a free-standing (011) film of 8 cation layers cut from monoclinic (P21/c) HfO2 (with 1 × (O replaced by NH) on each face per 37 Å² cell) was studied in r²SCAN+rVV10 (remark: not checked against measurements; sensitive to the arrangement of H; the k-mesh can miss a band edge), where its electron affinity measured from the bulk EC to the mean of the two surface vacuum levels equals 1.85 eV.

a free-standing (110) film of 6 cation layers cut from tetragonal (P42/nmc) Hf0.5Zr0.5O2 (indexed on a 3.6 × 3.6 × 5.2 Å cell, Hf and Zr in alternate planes, with 2 NH3 taken up on each face per 26 Å² cell) was studied in HSE06 on r²SCAN+rVV10 geometries (remark: not checked against measurements; it may have no barrier to the lower form; sensitive to the arrangement of H; only metastable; the k-mesh can miss a band edge), where its electron affinity measured from the bulk EC to the mean of the two surface vacuum levels equals 0.29 eV.

Within one-shot HSE06 on r²SCAN+rVV10 orbitals and geometries, an M-phase (P21/c) ZrO2 (011) film with 8 layers of metal ions and vacuum on both sides (at -1.5% biaxial strain, bare) (remark: not checked against measurements; the k-mesh can miss a band edge) is found to have an electron affinity measured from the bulk EC to the mean of the two surface vacuum levels of 2.56 eV.